Computed values

With r2SCAN molecular dynamics, we obtain for one impact of a neutral 25 eV H atom on clean monoclinic HfO2(-111) surface (incident along the normal, on a line that passes 0.80 Å from O 1.2 Å below the top and 1.59 Å from Hf 1.2 Å below the top, slab at 0 K) (remark: one trajectory, not a mean) a closest approach of the projectile to any Hf atom of 1.37 Å, a closest approach of the projectile to any O atom of 0.67 Å, a greatest recoil energy of any of the slab's O atoms of 0.84 eV and a greatest recoil energy of any of the slab's Hf atoms of 0.02 eV.